Within harmonic transition-state theory on rev-vdW-DF2, BN(C(CH3)(NCH3))(CH3)* → Me-amd* + B* on Ru(0001) (Me-amd: N,N'-dimethylacetamidinate) (remark: this method missed its lab check on barriers) is found to have a log10 k_fwd (s⁻¹) at 200 °C of 1.0, a log10 k_fwd (s⁻¹) at 300 °C of 3.0, a log10 k_fwd (s⁻¹) at 400 °C of 4.4 and a log10 of the reverse rate coefficient in s⁻¹ per surface site at 300 °C, for unit coverages of the reacting species of 8.0.
Within harmonic transition-state theory on optB88-vdW//rev-vdW-DF2, the elementary step *Al(acac) → *Al + *acac over Mo(110) (acac: acetylacetonate) (remark: the same calculation in rev-vdW-DF2 missed its lab check on barriers; DFT didn't follow the whole path) is found to have a log10 k_fwd (s⁻¹) at 200 °C of 6.6, a log10 k_fwd (s⁻¹) at 300 °C of 7.8, a log10 k_fwd (s⁻¹) at 400 °C of 8.7 and a log10 of the reverse rate coefficient in s⁻¹ per surface site at 300 °C, for unit coverages of the reacting species of 8.5.
Within harmonic transition-state theory on RPBE//rev-vdW-DF2, CH3CHCH2* → CH3CHCH* + H* on Rh(111) is found to have a log10 k_fwd (s⁻¹) at 200 °C of 8.5, a log10 k_fwd (s⁻¹) at 300 °C of 9.3, a log10 k_fwd (s⁻¹) at 400 °C of 9.8, a log10 of the reverse rate coefficient in s⁻¹ per surface site at 300 °C, for unit coverages of the reacting species of 8.1 and a log10 of the reaction probability per incident gas molecule at 300 °C of -5.6.